DFT results

| Formula | Case | Functional | Remark | Result |
|---|---|---|---|---|
| aminated monoclinic HfO2(001), with 3.8 bridging NH2 and 3.8 bridging OH per nm², then modified (NH2 replaced by Cl: 0.9 per nm²) | recoil ejection of HfCl from the surface, kick along the outward normal to the group HfCl as a whole, which has 5 Hf-O bonds to the surface and whose Hf lies 2.54 Å below the highest atom, 1.06 nm² cell at 0 K, one trajectory after a recoil of 17.14 eV, the departing fragment being the kicked atoms with any ligands that hung on them, less any that have broken away | r2SCAN molecular dynamics | may be off, as the trajectory didn't conserve energy well | magnetic moment within the departing fragment's atomic spheres (at 119.8 fs) 0.00 μB; magnetic moment within the departing fragment's atomic spheres (at 142.3 fs) 0.00 μB; magnetic moment within the departing fragment's atomic spheres (at 167.8 fs) 0.00 μB; magnetic moment within the departing fragment's atomic spheres (at 194.8 fs) 0.00 μB; magnetic moment within the departing fragment's atomic spheres (at 221.8 fs) 0.00 μB; magnetic moment within the departing fragment's atomic spheres (at 251.8 fs) 0.00 μB |
| monolayer of MoS2, then modified (added O: 11.5 per nm²) | recoil ejection of SO2 from the surface, kick along the outward normal to the group SO2 as a whole, which has 2 S-O bonds to the surface and whose S lies 3.55 Å below the highest atom, 1.40 nm² cell at 0 K, one trajectory after a recoil of 2.747 eV, the departing fragment being the kicked atoms with any ligands that hung on them, less any that have broken away | r2SCAN molecular dynamics | may be off, as the trajectory didn't conserve energy well | magnetic moment within the departing fragment's atomic spheres (at 20.04 fs) 0.00 μB; magnetic moment within the departing fragment's atomic spheres (at 50.04 fs) 0.01 μB; magnetic moment within the departing fragment's atomic spheres (at 98.04 fs) 0.00 μB; magnetic moment within the departing fragment's atomic spheres (at 161.04 fs) 0.00 μB; magnetic moment within the departing fragment's atomic spheres (at 227.04 fs) 0.00 μB; magnetic moment within the departing fragment's atomic spheres (at 302.03 fs) 0.00 μB |